| compound | space group | case | method | remark | result |
|---|---|---|---|---|---|
| bixbyite In<sub>2</sub>O<sub>3</sub> | - | Mo on the In site paired with Zn on the In site, charge +2, on the In site with 6 O at 2.13 to 2.23 Å, atom: Mo with 6 O at 1.81 to 2.18 Å, part of the defect | r2SCAN ΔSCF | such values missed their lab check, which had only other elements | Mo 3d initial-state CLS vs. Mo_In (q = +3) -0.49 eV |
| otherwise clean Ge(001)-2×1 | - | reaction CH(CH3)2* → H* + C3H6(g) (β-hydride elimination; the group's β H atom goes to a surface Ge atom that is two bonds from its site) at the two atoms of one dimer (Ge-CH(CH3)2 and Ge-H), 2.56 nm² cell | transition-state theory on r2SCAN+rVV10 | not checked against measurements; the products lie above the transition state | decadic logarithm of the kinetic constant for passing over the barrier, k in s⁻¹, at 300 °C -0.9; decadic logarithm of the kinetic constant for passing over the barrier, k in s⁻¹, at 400 °C 1.2; decadic logarithm of the kinetic constant for passing over the barrier, k in s⁻¹, at 500 °C 2.8 |
| amorphous In-Ga-Zn oxide (In:Ga:Zn = 2:1:3) | - | Zn atom (bonded to 4 O; 2.55 Å from the defect) at interstitial H (charge +1; as a hydroxyl; nearest metals Zn at 2.4 Å, Zn at 2.5 Å, Zn at 2.6 Å, Ga at 2.9 Å and Zn at 3.2 Å) | DFT-r2SCAN | not checked against measurements; a learned potential made the glass; includes a lasting rearrangement of the glass; without the cell's charged background, about 0.2 eV higher per unit of positive charge; with the core hole its sign may differ | initial-state ΔBE(Zn 1s) vs. the Zn mean in the defect-free film 0.04 eV; initial-state ΔBE(Zn 1s) vs. the same atom without the defect 0.15 eV |
| surface reaction Al(N(CH<sub>3</sub>)<sub>2</sub>)3(ads) → Al(N(CH<sub>3</sub>)<sub>2</sub>)2(ads) + N(CH<sub>3</sub>)<sub>2</sub>(ads) on RuAl(110) with mixed Al/Ru termination | - | - | rev-vdW-DF2 | - | Al–N distance in the transition state, breaking bond 2.25 Å; absolute value of the transition-state imaginary frequency, frozen slab 71 cm^-1; net Bader charge on the adsorbate in the activated complex 0.02 e; E<sub>ZPE</sub>(TS) − E<sub>ZPE</sub>(IS) 0.00 eV |
| gas-phase reaction WCl<sub>3</sub>F<sub>2</sub> + HF → WCl<sub>2</sub>F<sub>3</sub> + HCl | - | - | CCSD(T)//ωB97X-D3(BJ) | the same calculation in ωB97M-V missed its lab check on activation energies; the saddle lies below the separated products; strong spin-orbit coupling is left out; its basis overbinds saddles with such heavy atoms, so the barrier is probably too low | ΔH‡(298 K) relative to separated reactants on the doublet surface -18.9 kJ/mol |
| rutile TiO2 | P42/mnm | Pd on Ti's site, charge -2, spin 1, about D2h symmetry, nucleus: Ti with 6 O at 1.86 to 2.00 Å, 3.57 Å from the atom with the most spin, mean of 4 alike | DFT-HSE06 | hardly checked against measurements for such a metal; much of the isotropic part may be the PAW potential's error; the orbital term is left out, and may be large | ⁴⁷Ti hyperfine matrix eigenvalue with the smallest absolute value 0.42 MHz; ⁴⁷Ti hyperfine matrix eigenvalue with the second-largest absolute value 0.68 MHz; ⁴⁷Ti hyperfine matrix eigenvalue with the largest absolute value 1.40 MHz; core-polarization (CP) term of the ⁴⁷Ti contact hyperfine interaction 0.73 MHz |
| 4H-SiC | P63mc | Mg on Si's site next to P on Si's site, 4H polytype, charge 0, spin 1/2, on the quasi-cubic site of Si and the quasi-cubic site of Si, about C1 symmetry, nucleus: Si with 4 C at 1.85 to 1.91 Å, 1.85 Å from the atom with the most spin | DFT-HSE06 | the isotropic part lacks core polarization | A<sub>iso</sub>(²⁹Si) 30.6 MHz; ²⁹Si anisotropic hyperfine parameter b (with A∥ = a + 2b) 0.67 MHz |
| amorphous GaZnO_x (Ga/Zn = 2/1) | - | Zn atom (neighbours O at 1.93, 1.96 and 2.00 Å; H at 1.65 Å; nearest metal Ga at 2.81 Å; 1.65 Å from the defect) at interstitial H (charge -1; as H on metal; nearest metals Zn at 1.7 Å, Ga at 1.7 Å, Ga at 2.8 Å, Ga at 3.0 Å and Ga at 3.4 Å) | r2SCAN ΔSCF | not checked against measurements; a learned potential made the glass; usually not the lowest form at this charge; without the cell's charged background, about 0.2 eV higher per unit of positive charge | zinc 2p core-level binding energy minus its mean value in the film without defects 0.75 eV |
| hydroxylated (010) surface of β-Ga<sub>2</sub>O<sub>3</sub> with terminal and bridging OH densities of 5.8 and 5.8 nm⁻², respectively | - | reaction O-InCl2* + H2O → O-InCl(OH)* + HCl (co-reactant's ligand exchange; following O-H* + InCl3 → O-InCl2* + HCl; the grafted In is bonded to one O and two OH of the surface), 1.37 nm² cell | HSE06-D3(BJ)//r2SCAN+rVV10 | not checked against measurements | pre-reaction adsorption energy, negative when bound -0.78 eV; reaction energy ΔE, separated reactants → separated products 0.52 eV; energy of reaction from isolated reactants to adsorbed products, before any product desorbs 0.17 eV; desorption energy of the volatile product 0.35 eV |
| one Br atom on free-standing graphene with a four-atom hole (one C and its three neighbours) whose 6 rim atoms each carry one H | - | - | r2SCAN+rVV10 | r2SCAN+rVV10 missed the one such barrier measured | E(TS) − E(sheet) − E(free atom) for passage through the sheet 0.84 eV; transition-state energy for crossing the sheet vs. ½ Br<sub>2</sub> 1.99 eV; energy relative to an adatom on the pristine sheet, at the transition state for passing through 1.58 eV |
| one W adatom on strained Cu(110) (ε<sub>xx</sub> = ε<sub>yy</sub> = +3%) | - | - | transition-state theory on PBEsol with r2SCAN+rVV10's prefactor | not checked against measurements; the adatom is metastable, as it's lower once it enters or rearranges the surface; functionals disagree on its spin; the prefactor is assumed, and may be tenfold off; only a scale, as the barrier is under 3 kT | exchange rate per path with a surface atom at 250 °C 1.3e+11 s⁻¹; exchange rate per path with a surface atom at 400 °C 2.4e+11 s⁻¹ |
| rearranged form of fluorinated α-Al2O3(1-102), with terminal F and bridging F, after adsorbing 4.9 HF per nm² | - | 1.22 nm² cell | rev-vdW-DF2//r2SCAN+rVV10 | a rebuilt layer, which a real surface needn't reach | shift of the vacuum level from the unmodified surface, relative to the potential deep in the slab 0.13 eV |